Simulation summary

At the r2SCAN level, Fᵢ diffusion in α-Al₂O₃ (R3̄c) (path: the lowest for long-range travel, charge -1) (remark: not checked against measurements) shows a migration barrier at a hydrostatic volumetric strain of -1.5% of 2.465 eV, a migration barrier at a hydrostatic volumetric strain of +1.5% of 2.313 eV, a hopping barrier for (001) biaxial strain of -2% of 2.490 eV, a hopping barrier for (001) biaxial strain of +2% of 2.314 eV, a lowest migration barrier over all orientations with uniaxial stress along [100] giving -1% strain of 2.402 eV and a lowest migration barrier over all orientations with uniaxial stress along [100] giving +1% strain of 2.374 eV.

According to r2SCAN, H migration by the interstitial mechanism in α-quartz SiO2 (P3221) (path: the lowest for long-range travel along one line, charge +1) (remark: not checked against measurements) has a migration barrier at a hydrostatic volumetric strain of -1.5% of 0.426 eV, a migration barrier at a hydrostatic volumetric strain of +1.5% of 0.411 eV, a hopping barrier for (001) biaxial strain of -2% of 0.442 eV, a hopping barrier for (001) biaxial strain of +2% of 0.414 eV, a lowest migration barrier over all orientations with uniaxial stress along [100] giving -1% strain of 0.401 eV and a lowest migration barrier over all orientations with uniaxial stress along [100] giving +1% strain of 0.382 eV.